DFT results

r2SCAN+rVV10 gives the orthorhombic Sr2HfSe4 (2 0 1) surface (space group Pbam) an E_surf of 0.52 J/m2.

hybrid DFT (HSE06) predicts that AcGaAs2 (space group Pnma) has a ΔH_f of -0.94 eV/atom.

hybrid DFT (HSE06) predicts that trigonal ordered NaAgGa0.25Al1.75O4 (space group P3m1) has a calculated band gap including spin-orbit coupling of 3.54 eV, a theoretical density of 5.22 g/cc and an energy relative to competing phases of 28 meV atom⁻¹.

DFT (r2SCAN) gives the tetragonal GeS2 (1 0 1) surface (space group I41/acd) an E_surf of 0.44 J/m2.

DFT (r2SCAN) predicts that monoclinic Ba4TaN4 (space group C2/c) has a ΔH_f of -1.05 eV/atom.

DFT (r2SCAN) predicts that rhombohedral Ba3AgSbO6 (space group R-3c) has a theoretical density of 6.60 g/cc, an energy relative to competing phases of -23 meV atom⁻¹ and an E_coh of 4.86 eV/atom.

DFT (r2SCAN) predicts that Fe2Al3 (space group I4/mmm) has a theoretical density of 5.15 g/cc, an energy relative to competing phases of 56 meV atom⁻¹, an E_coh of 4.22 eV/atom and a DOS at E_F of 0.54 per eV per atom.

DFT (r2SCAN) predicts that Re2Fe (space group I4/mmm) has a volume per atom of 13.8 A^3/atom.

DFT (r2SCAN) predicts that the hexagonal Ni8In4TaTe8 (0001) surface (space group P63/mmc) has a r2SCAN energy change on adsorption of CH4 without dissociation of -0.49 eV.

DFT (r2SCAN) predicts that triclinic Na8Mg9Al6SiP16 (space group P1) has a theoretical density of 2.17 g/cc and an E_coh of 3.37 eV/atom.

DFT (r2SCAN) gives tetragonal HoWO4Cl (space group P4/nmm) a ΔH_f of -2.83 eV/atom.

r2SCAN+rVV10 gives the (211) surface of InCl (space group Pm-3m) (remark: perhaps lowered by a distortion) an E_surf of 0.22 J/m2.